DFT results

We ran DFT-HSE06 on a N–Zn defect pair (N_O–Zn_In) in bixbyite In₂O₃ (space group Ia3̄) and found that its net spin magnetic moment ms at defect charge +4 is 0 μ_B, its net spin magnetic moment ms at defect charge +3 is 1 μ_B, its net spin magnetic moment ms at defect charge +2 is 2 μ_B, its net spin magnetic moment ms at defect charge +1 is 1 μ_B and its net spin magnetic moment ms at defect charge -1 is 1 μ_B.
When Y₅Ge₄ (110) (space group Cmce) (Y termination above Y and Ge) is calculated with DFT-r2SCAN, the electron work function is 2.66 eV.
When a P-site vacancy (V_P) in InAlP₂ (space group P4̄m2) is calculated with DD-RSH-CAM, the E_ZPL (hole capture, initial charge 0) is 1.58 eV, the dFC (hole capture, initial charge state 0) is 0.32 eV, the average phonon energy for hole capture in charge state 0 is 26 meV, the Huang–Rhys factor (lower bound) for hole capture in the 0 charge state is 12.3, the classical NMP hole-capture barrier (initial charge state 0) is 1.22 eV and the luminescence band maximum for radiative capture of a hole by the defect with charge 0 is 1.26 eV.
We ran DFT-r2SCAN on Ca₃Cu₂O₅ (110) (space group Immm) (a half-occupied layer of O termination above Ca₃Cu₂O₃) and found that its perpendicular relaxation of the outermost oxygen atoms away from the slab's central plane is -0.28 Å.
We ran DFT-HSE06 on sulvanite-type Cu₃TaTe₄ (100) (a half-occupied layer of Cu termination above 2 Te, from the bulk band edges) and found that its VBM depth below vacuum is 4.76 eV.
When substitutional N on the Se site (N_Se) in Cu₂HgGeTe₂Se₂ (space group C2) (at the chemical potential limit most favorable to the defect) is calculated with r²SCAN+rVV10 with HSE06 band edges, the formation energy (EF = Eg/2) is 2.65 eV.
When GeSbTe₃ (101̄7) (space group R3̄) (a half-occupied layer of Te termination above Te (out of SbTe), Ge, Sb (out of SbTe), Te, a half-occupied layer of Te and Te, from the bulk band edges) is calculated with r²SCAN+rVV10, the conduction band minimum below the vacuum level is 4.41 eV.
We ran DFT-HSE06 on a C–O defect pair (C_N–O_N) in cubic BN and found that its association energy (isolated defects minus complex) for C_N⁰ + O_N⁺ ⇌ (C_N-O_N)⁺ is 0.14 eV and its association energy (isolated defects minus complex) for C_N⁻ + O_N⁺ ⇌ (C_N-O_N)⁰ is 0.85 eV.